According to r²SCAN, RaPt2O6 (space group P-31m) has an electric field gradient V_zz at Ra of -24.2 ×10²¹ V/m², an electric field gradient asymmetry η at the radium nucleus of 0.00, an electric field gradient V_zz at O of -10.5 ×10²¹ V/m², an electric field gradient asymmetry η at the oxygen nucleus of 0.66, a magnitude of the O quadrupole coupling constant of 6.48 MHz and a highest O NQR frequency of 1.81 MHz.